| Compound | Symmetry | Case | Theory | Remark | Result |
|---|---|---|---|---|---|
| γ-zirconium monohydride | - | - | r²SCAN+rVV10 | doubtful | Fermi velocity averaged over the Fermi surface 3.460 10⁵ m/s |
| GaZnIrTi | F$\bar{4}$3m, cubic | tin-on-gallium substitution, substituted fraction x = 1/8 | DD-r²SCANH | doubtful | calculated largest E$_g$ near the Fermi energy 0.342 eV; total spin magnetic moment of the cell 0.000 μ_B; highest spin moment of any atom 0.000 μ_B |
| CuPd$_3$Pt$_2$ | P4/mmm, tetragonal | - | EAM (force field) | - | compression modulus 200 GPa |
| Sn$_4$CuPd$_2$ (0001) surface | R$\bar{3}$m, rhombohedral | 9.0 Å thin film | r2SCAN meta-GGA | - | average distance from each atom to its closest neighbor 2.674 Å; slab thickness d between the centres of the outermost atoms 7.142 Å; minimum atomic pair distance r$_{min}$ 2.603 Å |
| GaInHf$_4$N$_2$ | P$\bar{6}$m2, hexagonal | - | PET-MAD-S 1.6 (machine-learned potential) | - | lowest zone-center optical phonon frequency (negative if imaginary) 52.03 1/cm |
| Zn$_2$CdMgSe$_4$ | Pmm2, orthorhombic | beryllium-on-magnesium substitution, substituted fraction x = 1/4 | GGA-PBEsol | - | substitutional energy 1.0 eV |
| AgYLaCa (110) surface | P4mm, tetragonal | 12.8 Å thin film | r²SCAN+D3(BJ)-ATM | - | surface energy 0.8 J/m2 |
| SnAl$_4$GeTe$_2$ | I$\bar{4}$, tetragonal | - | MACE-MPA-0 (machine-learned potential) | - | heat of formation -0.1 eV atom⁻¹ |
| InRhLa$_4$ | C2/c, monoclinic | - | GGA-PBEsol | - | θ$_D$ from the mean sound velocity 149.4 K |
| WC-type zirconium monotelluride | - | selenium-on-tellurium substitution, substituted fraction x = 1/18 | HSE12 | - | mean density of states in a window of roughly ±0.4 eV centred on E$_F$ 0.119 states/eV per atom |
| Zn$_4$Hg$_2$InCd$_5$S$_{12}$ | Cm, monoclinic | dopants close together | vdW-DF-cx | doubtful: it includes the strain energy of another functional's geometry | pair binding energy (negative = bound) 0.090 eV |
| Bi$_3$Li$_3$La$_3$Sb | Cc, monoclinic | - | GGA-PBEsol | - | average volume per atom 25 Å³ per atom |
| Ga3Al2NP4 | - | (010) film, about 8 Å thick (on the ordered crystal's own axes), with As for the outermost P | GGA-PBEsol | - | IP 5.4 eV |
| Zn$_5$PtY$_6$ (010) surface | Cmmm, orthorhombic | 22.3 Å thin film | r2SCAN meta-GGA | - | mean density of states in a window of roughly ±0.2 eV centred on E$_F$ 0.693 states/eV per atom |
| CaCsSbCl$_6$ | P312, trigonal | neutral interstitial oxygen atom, 27-atom host supercell | DD-RSH-CAM | - | calculated largest E$_g$ near the Fermi energy 5.869 eV; calculated energy gap between occupied and unoccupied states 5.869 eV |
| Zn$_4$NiPtScLa | Amm2, orthorhombic | - | HSE06 hybrid DFT | - | mean density of states in a window of roughly ±0.4 eV centred on E$_F$ 0.392 states/eV per atom; energy relative to the composition-weighted average of La$_2$PtNiZn$_4$ and Sc$_2$PtNiZn$_4$ in their Amm2 forms 45.71 meV per atom |
| AgMoZr6 | C2/m | (100) face, 11.6 Å film | GGA-PBEsol | - | surface energy 1.7 J/m2 |
| Sr2In2Bi2As | C2/m | - | HSE06 hybrid DFT | - | mean density of states in a window of roughly ±0.4 eV centred on E$_F$ 0.276 states/eV per atom |
| SnGe$_4$C (100) surface | I$\bar{4}$m2, tetragonal | H-passivated thin film, t = 5.7 Å | HSE06 hybrid DFT | - | calculated energy band gap 0.4 eV |
| KH2PO4 | Fdd2 | Si substituting for P, 1 in 4 | HSE06 hybrid DFT | - | unit-cell parameter a 10.68 Å; b 10.87 Å; c-axis lattice parameter 7.106 Å; mean dopant-site bond length (CN = 4) 1.631 Å; volume change per atom 2.831 % |
| CrSb3S8 | R-3m | neutral F interstitial, 24-atom cell | PBEsol+DMFT | - | largest long-lived d-shell local moment in the paramagnetic state 2.363 μ_B; largest instantaneous d-shell moment m$_{inst}$ 2.844 μ_B |
| chalcopyrite AISe | I$\bar{4}$2d, tetragonal | bismuth-on-silver substitution, substituted fraction x = 1/8 | r2SCAN meta-GGA | doubtful: two programs disagree under PBEsol | c-axis lattice parameter 11.77 Å |
| CoNb$_3$Sb | P2$_1$/m, monoclinic | - | DFT-LDA | - | mean density of states in a window of roughly ±0.4 eV centred on E$_F$ 0.844 states/eV per atom |
| Pb2HfTiO6 | Cm | neutral Pb vacancy (site 2 of 2), 30-atom cell, from the pure elements | HSE06 hybrid DFT | doubtful: it includes the strain energy of another functional's geometry | energy of formation 5.5 eV |